crystal; space group; case; method; result
EuTlSSe; #160; -; revPBE; "mean Fermi velocity 1.723 10⁵ m/s; largest spin moment on one atom 6.436 μB"
Co5Pd3; #6; +1% equibiaxial strain in (100); DFT (r2SCAN); magnetic moment 1.30 μB per atom
polarite (BiPd); -; uniaxial [100] strain of +1%; DFT (PBE); "density of states within about 0.4 eV of the Fermi level 0.471 states/eV per atom; energy relative to the unstrained cell 0.313 meV/atom; uniaxial stress, positive in tension 0.421 GPa"
Zr2SnPtS8; #12; -; revPBE; calculated band gap 0.59 eV
Zr2S3Se; P3m1; -; HSE06@PBE; calculated band gap 1.28 eV
RuIrCuAl; #99; -; SevenNet-l3i5 (machine-learned potential); "shear modulus (Hill average) 63.63 GPa; Young's modulus (Hill average) 173.6 GPa; elastic constant C11 261.0 GPa; elastic constant C12 166.7 GPa; elastic constant C13 203.6 GPa; elastic constant C33 246.6 GPa"
Mo2Cr2CN3; #156; -; DFT (PBEsol); "lattice constant a 2.794 Å; lattice constant c 10.66 Å; density 8.065 g/cm³; mean distance to the nearest neighbour 2.071 Å"
Sr2TiSnO6; P4/mbm; -; PBE+U; calculated band gap 2.36 eV